{"formula": "ScZn5", "sg": "P6/mmm, #191", "xc": "vdW-DF-C09", "density of states within about 0.2 eV of the Fermi level [states/eV per atom]": 0.363}
{"formula": "MnIr3Pd", "sg": "Imm2, #44", "xc": "r2SCAN-L", "remark": "not the ground state", "density of states within about 0.2 eV of the Fermi level [states/eV per atom]": 1.019, "spin polarisation near the Fermi level [%]": 10.41, "largest spin moment on one atom [μB]": 2.893}
{"formula": "CoNiS3", "sg": "R-3, #148", "xc": "DFT-r2SCAN", "density of states within about 0.2 eV of the Fermi level [states/eV per atom]": 0.700}
{"formula": "2H-niobium(IV) sulfide", "case": "biaxially strained by +2.25% in the (0001) plane, cell otherwise fixed", "xc": "GFN1-xTB (tight binding)", "remark": "doubtful: it relaxed to a cell whose proportions differ from the given one's by over 8%", "density of states within about 0.2 eV of the Fermi level [states/eV per atom]": 1.514, "energy relative to the unstrained cell [meV/atom]": 8.367, "mean in-plane stress, positive in tension [GPa]": 3.197}
{"formula": "U2OsC2", "sg": "I4/mmm, #139", "xc": "DFT-PBEsol", "density of states within about 0.2 eV of the Fermi level [states/eV per atom]": 1.583, "largest spin moment on one atom [μB]": 0.037}
{"formula": "CrMoO6", "sg": "P4/mmm, #123", "xc": "WC", "density of states within about 0.2 eV of the Fermi level [states/eV per atom]": 0.479}
{"formula": "HfV4Mo", "sg": "Cmmm, #65", "case": "in the unit cell of TiV4Mo", "xc": "DFT-r2SCAN", "density of states within about 0.2 eV of the Fermi level [states/eV per atom]": 1.104, "shear modulus (Hill average) [GPa]": 70.70, "Young's modulus (Hill average) [GPa]": 191.5, "Poisson's ratio (Hill average)": 0.354, "longitudinal speed of sound in a polycrystal [km/s]": 5.798, "transverse speed of sound in a polycrystal [km/s]": 2.753}
{"formula": "Co5Al3", "sg": "P3m1, #156", "case": "in the unit cell of Cu5Al3", "xc": "DFT-HSE06", "density of states within about 0.2 eV of the Fermi level [states/eV per atom]": 0.257, "spin polarisation near the Fermi level [%]": 2.03, "largest spin moment on one atom [μB]": 2.337}
{"formula": "ScPd2Ga4", "sg": "R-3m, #166", "xc": "HSE12s", "density of states within about 0.2 eV of the Fermi level [states/eV per atom]": 0.290}
{"formula": "UCu2As2", "sg": "P-3m1, #164", "xc": "HSEsol", "density of states within about 0.2 eV of the Fermi level [states/eV per atom]": 0.122, "spin polarisation near the Fermi level [%]": 99.80, "largest spin moment on one atom [μB]": 1.894}
{"formula": "Nb2Mo5", "sg": "C2/m, #12", "case": "+3% isotropic strain within the (001) plane", "xc": "DFT (LDA)", "density of states within about 0.2 eV of the Fermi level [states/eV per atom]": 0.542}
{"formula": "Hf2BiAs", "sg": "R-3m", "xc": "DFT-PBEsol", "density of states within about 0.2 eV of the Fermi level [states/eV per atom]": 0.418, "mean Fermi velocity [10⁵ m/s]": 4.084}
{"formula": "TiWMn4", "sg": "F-43m", "xc": "DFT-r2SCAN", "density of states within about 0.2 eV of the Fermi level [states/eV per atom]": 1.424}
{"formula": "Re5Al", "sg": "Cmmm, #65", "xc": "MS-B86bl", "density of states within about 0.2 eV of the Fermi level [states/eV per atom]": 0.949}
{"formula": "Ca2IrZnC", "sg": "P4/mmm, #123", "xc": "DFT-PBEsol", "density of states within about 0.2 eV of the Fermi level [states/eV per atom]": 0.455, "shear modulus (Hill average) [GPa]": 45.37, "Young's modulus (Hill average) [GPa]": 114.9, "elastic constant C11 [GPa]": 144.7, "elastic constant C12 [GPa]": 8.58, "elastic constant C13 [GPa]": 28.50}
{"formula": "AgPtAu6", "sg": "I4/mmm", "case": "+1.5% biaxial strain in the (110) plane", "xc": "DFT-r2SCAN", "remark": "doubtful", "density of states within about 0.2 eV of the Fermi level [states/eV per atom]": 0.289, "energy relative to the unstrained cell [meV/atom]": 2.583}